According to r²SCAN+U, Mn$_{2}$O$_{8}$P$_{2}$Sr (R$\bar{3}$, #148) (absolute temperature 300 K) has a frequency at 50% cumulative lattice thermal conductivity of 89 cm^-1 and a frequency at 90% cumulative lattice thermal conductivity of 451 cm^-1. At the r²SCAN level, B$_{3}$Ba$_{3}$InO$_{9}$ (R$\bar{3}$, #148) (absolute temperature 300 K) shows a frequency at 50% cumulative lattice thermal conductivity of 47 cm^-1 and a frequency at 90% cumulative lattice thermal conductivity of 99 cm^-1. According to r²SCAN, SrPdWO6 (P312) (at 600 K) has a frequency at 50% cumulative lattice thermal conductivity of 60 cm^-1 and a frequency at 90% cumulative lattice thermal conductivity of 190 cm^-1. At the r²SCAN level, KV5S8 (Cm) (at 300 K) shows a frequency at 50% cumulative lattice thermal conductivity of 61 cm^-1 and a frequency at 90% cumulative lattice thermal conductivity of 150 cm^-1. According to r²SCAN+rVV10, PbS$_{4}$Tl$_{2}$Zr (C2/c, #15) (absolute temperature 300 K) has a frequency at 50% cumulative lattice thermal conductivity of 24 cm^-1 and a frequency at 90% cumulative lattice thermal conductivity of 101 cm^-1. At the r²SCAN+rVV10 level, BaNbS$_{6}$Ta (P3, #143) (absolute temperature 300 K) shows a frequency at 50% cumulative lattice thermal conductivity of 27 cm^-1 and a frequency at 90% cumulative lattice thermal conductivity of 99 cm^-1. At the r²SCAN+U level, CrO$_{6}$SnZr (P4$_{2}$nm, #102) (absolute temperature 300 K) shows a frequency at 50% cumulative lattice thermal conductivity of 84 cm^-1 and a frequency at 90% cumulative lattice thermal conductivity of 207 cm^-1. At the r²SCAN level, KS$_{2}$Yb (R$\bar{3}$m, #166) (absolute temperature 300 K) shows a frequency at 50% cumulative lattice thermal conductivity of 65 cm^-1 and a frequency at 90% cumulative lattice thermal conductivity of 97 cm^-1. At the r²SCAN level, InAsO4 (I41/amd) (at 600 K) shows a frequency at 50% cumulative lattice thermal conductivity of 79 cm^-1 and a frequency at 90% cumulative lattice thermal conductivity of 231 cm^-1. According to r²SCAN, Dy2Cu(SO4)2(TeO3)2 (P-1) (at 600 K) has a frequency at 50% cumulative lattice thermal conductivity of 46 cm^-1 and a frequency at 90% cumulative lattice thermal conductivity of 327 cm^-1. According to r²SCAN+U, MnO$_{7}$P$_{2}$ (P$\bar{1}$, #2) (absolute temperature 300 K) has a frequency at 50% cumulative lattice thermal conductivity of 85 cm^-1 and a frequency at 90% cumulative lattice thermal conductivity of 276 cm^-1. At the r²SCAN+U+rVV10 level, Br$_{9}$Cs$_{3}$V$_{2}$ (P6$_{3}$/mmc, #194) (absolute temperature 300 K) shows a frequency at 50% cumulative lattice thermal conductivity of 22 cm^-1 and a frequency at 90% cumulative lattice thermal conductivity of 56 cm^-1. At the r²SCAN level, Ba$_{2}$CuP$_{3}$Zn$_{2}$ (P6$_{3}$/mmc, #194) (absolute temperature 300 K) shows a frequency at 50% cumulative lattice thermal conductivity of 55 cm^-1 and a frequency at 90% cumulative lattice thermal conductivity of 102 cm^-1. At the r²SCAN+rVV10 level, CsLuS2 (R-3m) (at 300 K) shows a frequency at 50% cumulative lattice thermal conductivity of 51 cm^-1 and a frequency at 90% cumulative lattice thermal conductivity of 107 cm^-1. At the r²SCAN level, CaCTeO5 (Pbca) (at 600 K) shows a frequency at 50% cumulative lattice thermal conductivity of 47 cm^-1 and a frequency at 90% cumulative lattice thermal conductivity of 173 cm^-1. According to r²SCAN, BaCaSn (P4/nmm) (at 300 K) has a frequency at 50% cumulative lattice thermal conductivity of 47 cm^-1 and a frequency at 90% cumulative lattice thermal conductivity of 161 cm^-1. At the r²SCAN+rVV10 level, K$_{2}$MgSnTe$_{4}$ (I$\bar{4}$2m, #121) (absolute temperature 300 K) shows a frequency at 50% cumulative lattice thermal conductivity of 31 cm^-1 and a frequency at 90% cumulative lattice thermal conductivity of 81 cm^-1. According to r²SCAN, Gd2CuO4 (Cmce) (at 600 K) has a frequency at 50% cumulative lattice thermal conductivity of 71 cm^-1 and a frequency at 90% cumulative lattice thermal conductivity of 425 cm^-1. According to r²SCAN, O$_{8}$Pd$_{3}$Sr$_{2}$ (R$\bar{3}$m, #166) (absolute temperature 300 K) has a frequency at 50% cumulative lattice thermal conductivity of 71 cm^-1 and a frequency at 90% cumulative lattice thermal conductivity of 230 cm^-1. At the r²SCAN level, AlIrLaO$_{6}$ (P$\bar{3}$1c, #163) (absolute temperature 600 K) shows a frequency at 50% cumulative lattice thermal conductivity of 63 cm^-1 and a frequency at 90% cumulative lattice thermal conductivity of 205 cm^-1. According to r²SCAN, Zn2TeO5 (C2/c) (at 300 K) has a frequency at 50% cumulative lattice thermal conductivity of 64 cm^-1 and a frequency at 90% cumulative lattice thermal conductivity of 270 cm^-1. According to r²SCAN, Al$_{4}$Ba$_{3}$O$_{9}$ (P$\bar{1}$, #2) (absolute temperature 300 K) has a frequency at 50% cumulative lattice thermal conductivity of 40 cm^-1 and a frequency at 90% cumulative lattice thermal conductivity of 237 cm^-1. At the r²SCAN+U level, AlCrGeO6 (P42nm) (at 300 K) shows a frequency at 50% cumulative lattice thermal conductivity of 105 cm^-1 and a frequency at 90% cumulative lattice thermal conductivity of 279 cm^-1. According to r²SCAN, GaNd$_{3}$NiS$_{7}$ (P6$_{3}$, #173) (absolute temperature 600 K) has a frequency at 50% cumulative lattice thermal conductivity of 36 cm^-1 and a frequency at 90% cumulative lattice thermal conductivity of 88 cm^-1.